{"compound": "a Si dangling bond (backed by two Si and one O) near the interface of Hf0.5Zr0.5O2/SiO2 on Si(001)", "system": "0.5 Å into the Si from interface 4, the lower (001) face of Si against SiO2", "method": "HISS", "remark": "one site in one model; the same calculation in HSE06 failed its lab check", "thermodynamic charge-state transition energy (+1/0) from the top of the silicon valence band [eV]": 0.36}
{"compound": "H interstitial near the Si(001) interface with HfO₂", "system": "0.9 Å into the Si from interface 1, the upper (001) face of Si against HfO2, bonded to 1 O at charge +1, bonded to 1 Si at charge -1", "method": "HSE06", "remark": "one site in one model; its depth differs with its charge; this method missed its lab check", "thermodynamic charge-state transition energy (+1/-1) from the top of the silicon valence band [eV]": 0.71, "Ec − E(+1/-1), Si [eV]": 0.41, "Et − Ev (+1/-1), a-HfO₂ [eV]": 2.90, "EC − Et (+1/-1, a-HfO₂) [eV]": 2.66}
{"compound": "SiO2 on Si(001) under 1.5% biaxial compression", "system": "Si dangling bond (backed by three Si, a centre of the Pb family) near the interface, d_int = 0.9 Å (in Si, from interface #1)", "method": "TASK", "remark": "one site in one model; the same calculation in HSE06 failed its lab check", "thermodynamic charge-state transition energy (0/-1) from the top of the silicon valence band [eV]": 0.45}
{"compound": "O vacancy near an interface of the HfO₂/SiO₂/Si(110) stack", "system": "0.6 Å into the amorphous SiO2 from interface 2, the first interface of SiO2 with HfO2, at a site bonded to 2 Hf + 1 Si", "method": "TASK", "remark": "one site in one model; one charge is only metastable; not converged with the cell's size; the same calculation in HSE06 missed its lab check", "thermodynamic charge-state transition energy (+2/+1) from the top of the silicon valence band [eV]": 1.16}
{"compound": "an O vacancy near the interface of Si4O5N2 on Si(001)", "system": "4.3 Å into the amorphous Si4O5N2 from interface 1, at a site bonded to 2 Si", "method": "r²SCAN", "remark": "one site in one model; one charge is only metastable; the same calculation in HSE06 missed its lab check", "thermodynamic charge-state transition energy (+2/+1) from the top of the silicon valence band [eV]": -0.47, "thermodynamic charge-state transition energy (+2/0) from the top of the silicon valence band [eV]": -1.45, "thermodynamic charge-state transition energy (+1/0) from the top of the silicon valence band [eV]": -2.43}
{"compound": "nitrogen vacancy near the Si₃N₄/Si(111) interface", "system": "interface 2, depth 3.6 Å into a-Si₃N₄, 3 silicon neighbors", "method": "TASK", "remark": "one site in one model; one charge is only metastable; the glass itself may hold the carrier; includes a wider rearrangement of the stack; its rebonding leaves an atom further out short of a bond; not converged with the cell's size; the same calculation in HSE06 missed its lab check", "thermodynamic charge-state transition energy (+3/+1) from the top of the silicon valence band [eV]": -0.59, "thermodynamic charge-state transition energy (+1/-1) from the top of the silicon valence band [eV]": 1.04}
{"compound": "H interstitial near the Si(001) interface with Al₂O₃", "system": "0.2 Å into the Si from interface 2, the lower (001) face of Si against Al2O3, bonded to 1 O at charge +1, bonded to 1 Si at charge -1", "method": "HSE06", "remark": "one site in one model; a metastable level; this method missed its lab check", "thermodynamic charge-state transition energy (+1/0) from the top of the silicon valence band [eV]": 0.94, "Ec − E(+1/0), Si [eV]": 0.18, "Et − Ev (+1/0), a-Al₂O₃ [eV]": 4.37, "EC − Et (+1/0, a-Al₂O₃) [eV]": 1.07, "thermodynamic charge-state transition energy (0/-1) from the top of the silicon valence band [eV]": 0.38, "Ec − E(0/-1), Si [eV]": 0.74}
{"compound": "nitrogen vacancy near the Si₂N₂O/Si(001) interface", "system": "interface 2, depth 4.6 Å into a-Si₂N₂O, 3 silicon neighbors", "method": "HISS", "remark": "one site in one model; one charge is only metastable; the same calculation in HSE06 missed its lab check", "thermodynamic charge-state transition energy (+1/0) from the top of the silicon valence band [eV]": 2.08, "thermodynamic charge-state transition energy (+1/-1) from the top of the silicon valence band [eV]": 1.61}